{"compound": "(10-10) intermetallic MgCu3Ga2 surface", "space_group": "P63/mmc, no. 194", "system": "t_film = 10.8 Å", "method": "HISS", "work function [eV]": 4.7}